Calculated properties

low-density a-InGaZnO4 model with ρ = 5.53 g·cm⁻³, O atom (bonded to 2 In and 2 Zn; 3.78 Å from the defect) at interstitial H (charge +1; as a hydroxyl; nearest metals Ga at 2.3 Å, In at 2.8 Å, In at 2.9 Å, In at 3.2 Å and In at 3.3 Å)
functional: DFT (r2SCAN)
remark: not checked against measurements; a learned potential made the glass; without the cell's charged background, about 0.2 eV higher per unit of positive charge; with the core hole its sign may differ
initial-state O 1s core-level shift (CLS) from the mean O binding energy in the defect-free film: -0.21 eV
initial-state O 1s core-level binding energy shift relative to the same atom in the defect-free structure: 0.14 eV